Calculations on a surface O atom (bonded to H and Si, and to Ta of the adsorbate; donating an H bond to O; 0.1 Å below the adsorbate-free surface's top heavy atom) beside intact adsorbed Ta(OEt)5 on silanol-terminated SiO2 (α-cristobalite, (101) face) with 4.9 single ≡Si–OH sites per nm² (coverage 0.61 × 10¹⁴ cm⁻²) with HSE06 ΔSCF on r2SCAN+rVV10 geometries (remark: its lab check passed, but had no case like this) yield a core-level O 1s binding energy (from the vacuum level of the adsorbate-free surface, calibrated to one measured line) of 538.56 eV and a core-level O 1s binding-energy shift (relative to the substrate's own line) of 0.61 eV.